Simulation summary

DD-RSH-CAM predicts that interstitial Ni in zinc-blende InAs in F-43m has a distance from the Ni atom to its nearest neighbour, As (charge +2) of 2.59 Å and a distance from the Ni atom to its nearest neighbour, As (charge +1) of 2.61 Å.
DFT-HSE06 gives Na on Al's site in wurtzite AlN in P63mc (charge -1, spin 1/2, about Cs symmetry, nucleus: N with 3 Al at 1.88 to 1.91 Å and 1 Na at 2.22 Å, with the most spin) a principal ¹⁴N hyperfine value (smallest in size) of -15.2 MHz, a principal ¹⁴N hyperfine value (middle in size) of -15.2 MHz, a principal ¹⁴N hyperfine value (largest in size) of 93.0 MHz and a core-polarization part of the isotropic ¹⁴N hyperfine coupling of -35.8 MHz.
ωB97X-D3(BJ) gives the transition state of the gas-phase protolysis Ru(CH2CHCH2)2(cod) + HCOOH → Ru(CH2CHCH2)(HCOO)(cod) + CH3CHCH2 (singlet path; cod: 1,5-cyclooctadiene) a H-C distance (forming bond) of 1.52 Å and a H-C Mayer bond order (forming bond) of 0.35.
r2SCAN+rVV10 gives the reaction Ga(CH3)2* → GaCH3* + CH3* (decomposition of an adsorbed fragment; the group's CH3 moves to a surface In atom that is three or more bonds from its site, and its Ga atom bonds to a surface N atom that is two bonds from its site) at two bonded surface atoms (In-H and N-Ga(CH3)2) on InN (10-10) surface, otherwise clean (surface cell area 1.61 nm²) (remark: this method missed its lab check on barriers) an activation barrier of 0.39 eV and a reverse barrier of 0.44 eV.
RPBE predicts that 4-atom Mg nucleus on an Al(111) substrate (most stable configuration found, no reaction with the surface) (remark: the same calculation in r2SCAN+rVV10 missed its lab check) has a binding energy per atom against isolated adatoms (positive if bound) of 0.27 eV, an energy per atom relative to the bulk metal of 0.25 eV, a binding energy per atom against free atoms (positive if bound) of 1.08 eV and an energy to split into adsorbed clusters of 2 and 2 atoms of 0.54 eV.
PBEsol on r2SCAN geometries predicts that Al-site Cu (CuAl) in AlSc in Pm-3m (remark: not checked against measurements) has a solution energy (against bulk Cu and bulk Al) of 0.44 eV.
DFT-HSE06 predicts that O-site C (CO) in ferroelectric orthorhombic hafnia (at the O site with 4 Hf neighbors (average distance 2.18 Å), spin moment 0 μB in the +6 charge state and 1 μB in the +5 charge state, with the +6 charge state in a metastable structure) (remark: it has rearranged away from the named sites; one charge is never the lowest (negative U); an unsure charge correction; a lower structure may be missing; such values missed their lab check) has a relaxation energy (charge +6, from the geometry of charge +5) of 2.18 eV, a Huang Rhys factor (charge +6, from the geometry of charge +5) of 51, an effective phonon energy (charge +6, along the +6/+5 configuration coordinate) of 40 meV, a relaxation energy (charge +5, from the geometry of charge +6) of 2.04 eV, a Huang Rhys factor (charge +5, from the geometry of charge +6) of 40 and an effective phonon energy (charge +5, along the +6/+5 configuration coordinate) of 47 meV.
PBEsol on HSE06 geometries predicts that an O vacancy (charge +2; 1.7 Å into the amorphous SiO2 from the interface; nearest its centre are H at 0.9 Å, Si at 1.7 Å and O at 2.3 Å) in a stack of SiO2 on 4H-SiC(11-20) (remark: atoms' shifts narrowly missed their lab check; one small model of the interface; a bond of the stack has broken) has an initial-state O 1s binding-energy shift caused by the defect (one atom 3.3 Å from the defect's centre, the higher in value of 2 sorts there) of 0.99 eV, an initial-state Si 2p binding-energy shift caused by the defect (one atom 3.5 Å from the defect's centre) of 0.53 eV, an initial-state O 1s binding-energy shift caused by the defect (one atom 3.5 Å from the defect's centre, the lower in value of 2 sorts there) of 0.54 eV and an initial-state O 1s binding-energy shift caused by the defect (one atom 3.5 Å from the defect's centre, the higher in value of 2 sorts there) of 0.85 eV.
rev-vdW-DF2 predicts that atomic N on the Mo/Si-terminated tetragonal MoSi2(110) surface (N areal density 1.9 nm⁻², minimum-energy site) has a vibrational frequency of N in the fixed host (lowest of three modes) of 197 cm⁻¹, a vibrational frequency of N in the fixed host (middle of three modes) of 495 cm⁻¹ and a vibrational frequency of N in the fixed host (highest of three modes) of 763 cm⁻¹.
PBEsol on rescaled r2SCAN geometries predicts that the V_Pd–C complex in Pd2Si (palladium silicide) in P-62m (lowest-energy Pd site, C coordinated by 2 Si and 2 Pd, vacancy formation energy included, C from CH4 releasing H2, Pd referenced to the pure element) (remark: not checked against measurements) has a solution energy (without zero-point energy) of 5.45 eV and a solution energy (with zero-point energy from r2SCAN) of 4.88 eV.
optB88-vdW on rev-vdW-DF2 geometries predicts that an ordered monolayer of the thiol C4H10S (R-SH → RS* + ½ H2, R = butyl) on bare Nb(110) surface (coverage 3.72 molecules nm⁻², 2 per surface cell) (remark: not checked against measurements; noisy by about 0.05 eV) has a work function of the uncoated surface of 4.71 eV.
HSE06-D3(BJ)//r2SCAN+rVV10 with a ωB97M-V cluster correction predicts that the etch step (*Ge)GeH2F + H(g) → *Ge• + GeH3F(g) (H• breaking the last Ge-Ge back bond) on Ge(111), with one H on each top Ge atom (1.25 nm² cell) (remark: r2SCAN+rVV10 missed its lab check on barriers; semilocal DFT tends to lower or remove radicals' barriers) has an activation barrier (from the adsorbed state) of 0.27 eV, a transition-state energy (relative to the separated reactants) of 0.31 eV, a reverse barrier (from the adsorbed products) of 1.55 eV and an overall barrier (largest rise from any state to a later one, desorption included) of 0.31 eV.
r2SCAN+rVV10 gives O-precovered W(110) (θ_O = 0.5 ML, 2×1, threefold hollows) after F adsorption to a coverage of 10.6 nm⁻² (surface unit cell of 1.13 nm²) (remark: a rebuilt layer, which a real surface needn't reach; from a provisional projection) a mean ICOHP of the intact back bonds to O, W before the modification (surface W bonded to 1 F of the added atoms) of -2.69 eV and a mean ICOHP of the intact back bonds to O, W after the modification (surface W bonded to 1 F of the added atoms) of -2.63 eV.
r2SCAN+rVV10 on rev-vdW-DF2 geometries gives an ordered monolayer of the carboxylic acid C12H24O3 (R-COOH → RCOO* + H*, R = 11-hydroxyundecyl, H* on a surface anion) on bare rutile SnO2(110) (coverage 2.33 molecules nm⁻², 1 per surface cell) (remark: this kind of calculation missed its lab check; sensitive to the slab's thickness; such changes were mostly too negative) a change in work function on coating (the step in the vacuum level, with no band bending) of -1.86 eV.
HSE06 on r2SCAN geometries predicts that a Zn atom (bonded to 4 O; 3.55 Å from the defect) at an O vacancy (charge 0; the missing O was bonded to 2 In, 1 Ga and 1 Zn; nearest metals Zn at 1.7 Å, Ga at 2.0 Å, In at 2.4 Å, In at 2.6 Å and Ga at 3.2 Å) in amorphous InGaZnO_x (In/Ga/Zn molar ratio 4/1/1) (remark: such values missed their lab check; a learned potential made the glass) has a quadrupole coupling C_Q of ⁶⁷Zn of -17.8 MHz.
r2SCAN+rVV10 predicts that the reaction Sn-O-H* + TiCl4 → Sn-O-TiCl3* + HCl (next cycle's ligand exchange; following O-H* + SnCl4 → O-SnCl3* + HCl and then O-SnCl3* + H2O → O-SnCl2(OH)* + HCl and then O-SnCl2(OH)* + H2O → O-SnCl(OH)2* + HCl and then O-SnCl(OH)2* + H2O → O-Sn(OH)3* + HCl; the grafted Sn is bonded to one O and one OH of the surface) on α-cristobalite SiO2(101) with 4.9 single silanols per nm² (1.63 nm² cell) (remark: the starting surface has a lower form) has a H-Cl distance at the transition state (a bond that the reaction forms) of 1.78 Å, a Ti-O distance at the transition state (a bond that the reaction forms) of 1.86 Å, a O-H distance at the transition state (a bond that the reaction breaks) of 1.06 Å and a Ti-Cl distance at the transition state (a bond that the reaction breaks) of 3.25 Å.
RPBE predicts that the O-vacancy pair (OSe–VW) in 2H-tungsten diselenide (2H polytype, at the measured lattice, charge -3, Cs symmetry, local vibrational mode: the 3rd highest of 4) (remark: may lie within the host's longitudinal optical band) has a harmonic wavenumber of 309 cm-1.
r2SCAN+rVV10 predicts that I adsorbed on clean Ru(10-10), coverage 8.7 nm⁻² (surface unit cell of 0.92 nm²) (remark: its electronic state is in doubt; r2SCAN+rVV10's magnetism here may be an artefact; this method missed its lab check on level shifts) has a work function of 4.96 eV and a change in work function from the unmodified surface of 0.10 eV.
ωB97M-V//ωB97X-D3(BJ) gives gas-phase Cr(CO)5(NH3) fragmentation yielding Cr(CO)4(NH3) and CO (remark: not checked against measurements) a bond dissociation energy at 0 K of 1.40 eV.
ωB97M-V/SMD//B3LYP-D4 predicts that the second intermediate in the aqueous cleavage of the Si-O bond of Si(OH)3-OH by water (helped by H2PO4⁻) (3 further explicit waters, etchant at 1 mol/L, associative path; at this point: adduct) has a Si-O Wiberg bond order (bond to the leaving group) of 0.39, an intrinsic atomic orbital charge on the central Si of 1.89 e and an intrinsic atomic orbital charge on the leaving O of -0.72 e.
r2SCAN+rVV10 with HSE06 band edges gives a Mn interstitial (Mn_i) in α-stannous oxide (remark: a lower state may be missing; a further charge may be stable; this method missed its lab check) a highest stable charge of 1 e and a lowest stable charge of 0.00 e.
DFT-r2SCAN predicts that an In atom (bonded to 6 O; 3.25 Å from the defect) at an O vacancy holding one H (charge -1; as H on metal; the missing O was bonded to 2 In and 1 Ga; nearest metals Ga at 1.8 Å, In at 2.0 Å, In at 2.4 Å, In at 3.4 Å and In at 3.5 Å) in amorphous ternary oxide containing indium and gallium in a mole ratio of 2 to 1 (remark: such values missed their lab check, which had only other elements; a learned potential made the glass; it may ionize in a larger cell; metals trap two of the electrons, and in HSE06 such forms are almost never as stable as charge +1; includes a lasting rearrangement of the glass) has a quadrupole coupling C_Q of ¹¹⁵In of 52 MHz and a field-gradient asymmetry η of 0.69.
r2SCAN+rVV10 with HSE06 band edges gives a Li interstitial (Li_i) in orthorhombic antimony triselenide in Pnma (dopant-favourable growth limit, μ_Li − μ_Li(elemental) = -1.93 eV) (remark: a lower state may be missing; not checked against measurements) a formation energy with Fermi level at valence band top (charge +1) of -0.35 eV and a formation energy with Fermi level in mid gap of 0.35 eV.
harmonic transition-state theory on RPBE//rev-vdW-DF2 predicts that the reaction CH2CHC* → CHCHC* + H* on Al-terminated D023-ZrAl3(110) has a log10 of the forward rate constant in s⁻¹ (200 °C) of -2.0, a log10 of the forward rate constant in s⁻¹ (300 °C) of 0.6, a log10 of the forward rate constant in s⁻¹ (400 °C) of 2.4 and a log10 of the backward rate constant in s⁻¹ (300 °C, per site at unit coverages) of 0.8.
r2SCAN with half a core hole predicts that an O atom (of a hydroxyl; neighbours Zn at 2.01 Å (which has 4 O), Zn at 2.01 Å (5 O), Zn at 2.04 Å (4 O); H at 0.971 Å; 0.97 Å from the defect) at interstitial H (charge +1; as a hydroxyl; nearest metals Zn at 2.2 Å, Zn at 2.3 Å, Zn at 2.5 Å, Zn at 2.7 Å and Zn at 2.7 Å) in amorphous ternary oxide containing indium and zinc in a mole ratio of 1 to 3 (remark: such values missed their lab check; a learned potential made the glass) has a shift of the onset of the O K-edge absorption (relative to the same atom without the defect) of 2.08 eV and a shift of the centroid of the O K-edge absorption (relative to the same atom without the defect) of 1.16 eV.
RPBE on r2SCAN geometries predicts that a neutral Al monovacancy (VAl) in AlOs in Pm-3m (chemical potentials bounded by the elemental phases or spontaneous vacancy formation, competing compounds not considered) (remark: not checked against measurements; the vacancy reconstructs) has a formation energy (Os-rich) of 2.06 eV and a formation energy (Al-rich) of 2.78 eV.
DFT-HSE06 predicts that Si-site Mg (MgSi) in zinc-blende silicon carbide (total magnetization (μB): 2 for q = 0, 1 for q = -1) (remark: such values missed their lab check) has an emission width at 0 K (electron capture at charge 0) of 0.42 eV and an emission width at 0 K (hole capture at charge -1) of 0.34 eV.
DFT-HSE06 gives the Mn-P pair (MnGa–PN) in wurtzite gallium(III) nitride in P6_3mc (charge 0, spin 2, about C3v symmetry, nucleus: N with 4 Ga at 1.98 to 2.01 Å, 2.65 Å from the atom with the most spin) a principal ¹⁴N hyperfine value (smallest in size) of 0.87 MHz, a principal ¹⁴N hyperfine value (middle in size) of 0.87 MHz, a principal ¹⁴N hyperfine value (largest in size) of 1.53 MHz and a core-polarization part of the isotropic ¹⁴N hyperfine coupling of -0.09 MHz.
r2SCAN+rVV10 predicts that Na/Ta co-doped BaTiO3 perovskite (1 Na replacing Ba and 1 Ta replacing Ti per 8 f.u.) (one SQS supercell relaxed to zero stress, Cm symmetry) (remark: not checked against measurements) has a mean bond length of Ta of 1.991 Å, a shortest bond of Ta of 1.945 Å, an effective coordination number of Ta of 6, a largest displacement of Ta from its ideal site of 0.08 Å and a largest displacement of O from its ideal site of 0.05 Å.
RPBE//rev-vdW-DF2 gives Ni(dmap)2 adsorbed on Al/Ni-terminated NiAl(110) precovered with 4.9 C2H5 per nm² (1.64 nm² cell, dmap: 1-dimethylamino-2-propoxide) (remark: the same calculation in rev-vdW-DF2 missed its lab check on clean surfaces; it binds differently on the clean surface) a change in adsorption energy from the clean surface (positive if weaker) of 0.60 eV.
DFT-r2SCAN gives vacancy-mediated migration of Li in RhAl (rhodium aluminide) in Pm-3m (Rh-site substitutional–vacancy pair, vacancy also on the Rh site) a Bader charge of Li (at the transition state) of 0.82 e, a magnetic moment of Li (at the transition state) of 0 μB, a relaxation volume (at the transition state) of 2.2 Å³, a shortest Li-Al distance (at the transition state) of 2.44 Å and a shortest Li-Rh distance (at the transition state) of 2.88 Å.
LAK on r2SCAN geometries gives a Ga atom (bonded to 5 O; 3.81 Å from the defect) at an O vacancy (charge 0; the missing O was bonded to 3 Ga; nearest metals Ga at 1.4 Å, Ga at 1.9 Å, Ga at 2.3 Å, In at 3.4 Å and Ga at 3.7 Å) in amorphous ternary oxide containing indium and gallium in a mole ratio of 1 to 1 (remark: such values missed their lab check; a learned potential made the glass) a quadrupole coupling C_Q of ⁷¹Ga of 9.1 MHz.